| Crystal | Space group | System | Theory | Remark | Result |
|---|---|---|---|---|---|
| single Co adatom on monolayer h-BN under 1.5% of biaxial tension | - | - | transition-state theory on rev-vdW-DF2 with r2SCAN+rVV10's prefactor | the same calculation in r2SCAN+rVV10 missed its lab check on barriers; a closer site of lower spin may have been missed; only a scale, as the barrier is under 3 kT | hop frequency per pathway in the easiest direction at 250 °C 2.1e+11 s⁻¹; hop frequency per pathway in the easiest direction at 400 °C 4e+11 s⁻¹ |
| decomposition of adsorbed MoO2 to adsorbed MoO and adsorbed O on silicon-terminated Mo3Si(110) with 14.8 preadsorbed silicon atoms per square nanometer | - | in-plane cell area 1.35 nm² | harmonic transition-state theory on r2SCAN+rVV10//rev-vdW-DF2 | the same calculation in rev-vdW-DF2 missed its lab check on clean surfaces' barriers; the surface itself rearranges; a ligand has nearly left the adsorbed molecule; the layer has a lower arrangement that the search missed; the saddle has no imaginary mode on a rigid slab; a lower path, on which other bonds change too, may exist; the barrier may be too low, as DFT didn't follow the whole path | log10 k_f(200 °C) in s⁻¹ 7.7; log10 k_f(300 °C) in s⁻¹ 8.6; log10 k_f(400 °C) in s⁻¹ 9.2 |
| NO on unpassivated, bare Al(111) | - | undissociated, 0.91 molecules/nm² | RPBE | at best metastable, as a reacted form is lower in r2SCAN+rVV10 | shortest bond from adsorbate O to surface Al 1.80 Å |
| gas-phase reaction Al(CH3)3 + PH3 → Al(CH3)2(PH2) + CH4 | - | - | transition-state theory with Eckart tunneling on PW6B95-D3(BJ)//ωB97X-D3(BJ) | the same calculation in ωB97M-V missed its lab check on rates | log₁₀[k_∞(100 °C)/(cm³ molec⁻¹ s⁻¹)] -24.5; log₁₀[k_∞(200 °C)/(cm³ molec⁻¹ s⁻¹)] -22.2; log₁₀[k_∞(300 °C)/(cm³ molec⁻¹ s⁻¹)] -20.6; log₁₀[k_∞(400 °C)/(cm³ molec⁻¹ s⁻¹)] -19.4 |
| rutile SnO2 | P42/mnm | Nb on Sn's site next to a vacancy of Sn, charge -2, spin 1/2, about C1 symmetry, nucleus: Sn with 6 O at 1.93 to 2.12 Å, 2.1 Å from the atom with the most spin | hybrid DFT (HSE06) | the isotropic part lacks core polarization | ¹¹⁹Sn isotropic hyperfine parameter 153 MHz; anisotropic part (A∥ − a)/2 of the ¹¹⁹Sn hyperfine interaction 6.04 MHz |
| reaction SiH3CH3* → CH3* + SiH3* on Si-terminated PtSi(011) (axes b < a < c) precovered with 4.4 PF3 per nm² | - | in-plane cell area 1.58 nm² | harmonic transition-state theory on rev-vdW-DF2 | this method missed its lab check on clean surfaces' barriers; the layer rearranges into a lower form than its reference; counts from the reactant's rearranged layer; the search may have missed a lower arrangement of the layer | log10 k_f(200 °C) in s⁻¹ -2.8; log10 k_f(300 °C) in s⁻¹ -0.5; log10 k_f(400 °C) in s⁻¹ 1.1 |
| Rh(acac)3 adsorbed on O-precovered Rh(211) (5.6 O/nm²) | - | 1.78 nm² cell, acac: acetylacetonate | RPBE//rev-vdW-DF2 | the same calculation in rev-vdW-DF2 missed its lab check on clean surfaces | adsorption energy (negative values indicate binding) 0.89 eV; adsorption energy penalty vs. the clean surface (positive = weaker binding) 0.86 eV |
| Al2O3 (amorphous) contacted on both sides by TaN(001) | - | Al atom (bonded to 4 O at 1.75 to 1.85 Å; 3.4 Å into the amorphous Al2O3 from the electrode's outer plane) in a stack | r2SCAN ΔSCF | atoms' shifts narrowly missed their lab check; one small model of the interface; the stack has a lower, rebuilt form; the shift's zero is unsure by a few tenths of an eV; the frozen core made Al's shifts 12% off in test molecules | ΔE_B(Al 2p) relative to the a-Al2O3 average taken 3–5.5 Å from the metal electrode 0.21 eV |
| Ga–As bond cleavage in Ga(OH)2(H2O)-AsH2 (a cluster model of GaAs) by OH⁻ in aqueous solution | - | no added explicit waters, c(etchant) = 1 mol dm⁻³, via hydrolysis | ωB97M-V/SMD//B3LYP-D4 | this method missed its lab check; includes the metal's uptake of water; the metal may hold too few waters; with so few waters the separated reactants lie too high, so the etchant seems too reactive | relative Gibbs free energy of TS1 (Ga-O bond making, Ga-As bond breaking, 25 °C, separated reactants = 0) 1.8 kJ mol⁻¹ |
| cubic ZnS (F-43m) doped with Al on 3.12% of the Zn sites (8.0×10²⁰ cm⁻³) | - | periodically doped with neutral impurities, r2SCAN cell parameters from before doping, excluding SOC | TASK on r2SCAN geometries | the same calculation in HSE06 missed its lab check; the Fermi level is uncertain; the sampled k-points may miss some valleys | Fermi energy referenced to the VBM 4.665 eV; absorption-edge blueshift 0.969 eV |
| interstitial H near the interface of Al2O3 on cation-terminated In0.5Ga0.5As(001) | - | 4.3 Å into the In0.5Ga0.5As from interface 1, the upper cation-terminated (001) face of In0.5Ga0.5As against Al2O3, bonded to 1 As at charge +1, bonded to 1 Ga at charge -1 | DFT (r2SCAN) | one site in one model; one charge is only metastable; the same calculation in HSE06 missed its lab check | (0/-1) charge transition level above the VBM of In0.5Ga0.5As 0.20 eV |
| diamond cubic Si | Fd-3m, No. 227 | substitutional Bi dopant adjacent to a substitutional C dopant, overall spin moment 0 μB when the defect charge is +1, 1 μB when it is 0 | DFT (r2SCAN) | from an extrapolated curve; such barriers missed their lab check, and real ones can be far lower | classical electron capture barrier at charge +1 from the configuration coordinate diagram 0.10 eV; classical hole trapping barrier from configuration-coordinate potential energy curves, defect charge 0 before capture 0.03 eV |
| amorphous SiC:H with a hydrogen content of 42 at.% (simulation cell Si40C44H60) | - | reaction Si-H + CH3OH → Si-OCH3 + H2 of one molecule with one Si-H bond, for one reaction site picked to give a low-energy transition state, where H bonded to 1 Si is displaced from Si bonded to 1 H and 3 C, breaking a 1.49 Å bond | transition-state theory on r2SCAN+rVV10 | not checked against measurements; the glass is a bond-switching model; may be several orders of magnitude too high; no tunnelling or back reaction | log10 of the rate constant in s⁻¹ from the pre-reaction complex at 25 °C -11.9; base-10 logarithm of the per-bond reaction rate in s⁻¹ under equilibrium with the gas phase (p = 1 bar, T = 25 °C) -13.3 |
| GeO2 film on the Ge(001) substrate | - | Ge atom (bonded to 4 O at 1.72 to 1.89 Å; 2.3 Å from the defect's centre; 2.2 Å into the amorphous GeO2 from the interface) at interstitial H (charge +1; 0.1 Å into the amorphous GeO2 from the interface) in a stack | HSE06 ΔSCF | atoms' shifts narrowly missed their lab check; one small model of the interface | Ge 2p core-level shift relative to the same atom in the defect-free structure 0.97 eV |
| dissociation of adsorbed Mo(N(CH3)2)4 into adsorbed Mo(N(CH3)2)3 and adsorbed N(CH3)2 on Mo(321) carrying 7.2 C atoms per nm² | - | in-plane cell area 1.67 nm² | harmonic transition-state theory on r2SCAN+rVV10//rev-vdW-DF2 | the same calculation in rev-vdW-DF2 missed its lab check on clean surfaces' barriers; the surface itself rearranges; an adsorbed state may be short-lived | log10 k_f(200 °C) in s⁻¹ 11.8; log10 k_f(300 °C) in s⁻¹ 12.1; log10 k_f(400 °C) in s⁻¹ 12.3 |
| TaI5* on Al-terminated Al3Ta(110) precovered by CH3* at 7.2 nm⁻² | - | in-plane cell area 1.4 nm² | rev-vdW-DF2 | the layer has a lower arrangement that the search missed | Bader net charge Q_ads -0.05 e; change in surface work function after adsorption -0.13 eV; highest adsorbate normal-mode frequency (harmonic approximation) 211 cm-1 |
| bare cubic TaN(100), distorted | - | C atom (bonded to H and 2 C; one of 2 alike) of intact adsorbed pyrrole, coverage 0.65 per nm² | r2SCAN on r2SCAN+rVV10 geometries | the thin slab distorts; the surface is metastable, as it has a lower form | net Bader charge of the carbon atom in the ground state -0.06 e; net Bader charge of the core-ionized carbon atom, core-hole charge included -1.29 e; adsorbate Bader electron gain in the core-hole state (overstates charge transfer) 0.67; range (max − min) of C 1s shifts over like atoms in the initial-state approximation 0.08 eV |
| GaAlAs2 (P-4m2) with Zn on 12.5% of the Al sites (1.4×10²¹ cm⁻³) | - | ordered alloy, periodic array of neutral dopants, at the undoped r2SCAN lattice, no spin-orbit coupling | DFT (r2SCAN) | the same calculation in HSE06 missed its lab check | calculated change in the gap between the host-like VBM and CBM on doping -0.084 eV |
| cubic AsGa | - | Fe interstitial, charge +1, spin 3/2, about C3v symmetry, nucleus: Ga with 4 As at 2.41 to 2.53 Å and 1 Fe at 2.56 Å, 2.56 Å from the atom with the most spin, mean of 3 alike | r2SCAN on HSE06 geometries | - | spin density integrated over the atom's Voronoi cell -0.004 electrons |
| the aqueous cleavage of the Ge-H bond of GeH2(GeH3)-H (a cluster model of germanium) by water (helped by H3PO4) | - | 3 further explicit waters, etchant at 1 mol/L, direct path with no adduct | ωB97M-V/C-PCM//B3LYP-D4 | this method missed its lab check | reactant-complex free energy at 25 °C, referenced to the free reactants 42.6 kJ mol⁻¹; G(TS) − ΣG(isolated reactants) at 25 °C for Ge–O formation and Ge–H scission with transfer of 2 H 170.5 kJ mol⁻¹; ΔG of the product complex vs. separated reactants (25 °C) 40.5 kJ mol⁻¹ |
| CHCHCH(ads) on the mixed Ni–Si termination of NiSi(010) (unit cell edges b < a < c) | - | - | r2SCAN+rVV10//rev-vdW-DF2 | the same calculation in rev-vdW-DF2 missed its lab check | formation energy relative to CH4(g) and H2(g) 2.87 eV |
| zinc blende Si0.5Ge0.5 | - | Cd dopant on a Si site, an ordered alloy, charge -1, spin 1/2, about Cs symmetry, nucleus: Ge with 3 Si at 2.37 to 2.38 Å and 1 Cd at 2.63 Å, with the most spin | hybrid DFT (HSE06) | sensitive to the k-mesh | spin density integrated over the atom's Voronoi cell 0.299 electrons; spin-up minus spin-down s occupation in the atom's PAW sphere 0.014 electrons; atomic p spin population ρ_p (PAW sphere) 0.164 electrons; d-projected spin magnetization within the atom's PAW sphere 0.001 electrons |
| wurtzite GaN | P63mc, No. 186 | Mn dopant on a Ga site adjacent to the F interstitial, +1 charge state, spin-1, near-Cs symmetry | r2SCAN on HSE06 geometries | may be spin-contaminated | integrated spin density summed over all F sites 0.00 electrons; integrated spin density summed over all Ga sites 0.09 electrons; integrated spin density summed over all Mn sites 2.34 electrons; integrated spin density summed over all N sites -0.44 electrons |
| anatase TiO2 | I41/amd | Zn on Ti's site, net spin 1 μB at charge -1 and 0 μB at charge -2 | DFT (r2SCAN) | one charge is never the lowest (negative U); such values missed their lab check | effective vibrational energy ħΩ of the charge -1 state along the -1/-2 configuration coordinate 35 meV; structural relaxation energy of the q = -2 state from the atomic positions of the q = -1 state 1.26 eV; Huang–Rhys factor on the q = -2 potential energy surface, starting from the q = -1 structure 26; effective vibrational energy ħΩ of the charge -2 state along the -1/-2 configuration coordinate 43 meV; emission FWHM at 0 K for electron capture in charge state -1 0.60 eV |